Y7ScO12 [C2/c], (110) surface, ending in YO2 over Y2O2, from the bulk band edges by r²SCAN → electron affinity 0.8 eV
FeAl2 (010) [#70], top layer Al, then Fe by r²SCAN → change in distance of the outermost Al atoms from the slab midplane on relaxation 0.00 Å
MnPt0.25Rh0.75 [Pm-3m], random alloy by r²SCAN → average nearest-neighbor distance d(Mn–Pt) 2.66 Å, average nearest-neighbor distance d(Mn–Rh) 2.64 Å
YFe2Ge2 [I4/mmm], neutral Fe vacancy, Fe-rich by r²SCAN → formation energy of the unrelaxed defect 1.17 eV, net magnetic moment change Δμ -2.3 Bohr magnetons
Zn2SnO4 [#65], Sb replacing Sn by HSE06 → (0/+) level relative to the valence band maximum 2.47 eV, (0/+) level's depth below the conduction band minimum 0.01 eV
CoCrTe4 [#10] by r2SCAN+rVV10 → monolayer total magnetic moment 2.84 μB per formula unit, out-of-plane distance between a layer's outermost nuclei 3.29 Å, center-to-center distance between adjacent layers in the bulk 5.79 Å, nearest atom-pair distance across the interlayer gap 3.61 Å
Hf0.233Ti0.767S3 [P21/m], random alloy by r2SCAN+rVV10 → mean atomic volume 19 Å^3/atom
Hf3SnO8 [#3], interstitial Sn by HSE06 (remark: further charges may be stable) → (2+/4+) level relative to the valence band maximum 3.32 eV, (2+/4+) level's depth below the conduction band minimum 2.18 eV, (0/2+) level relative to the valence band maximum 4.20 eV, (0/2+) level's depth below the conduction band minimum 1.31 eV